crystal	symmetry	method	magnetic moment [μ_B/atom]
Ta3CrAl2C	Fd-3m	r2SCAN	0.27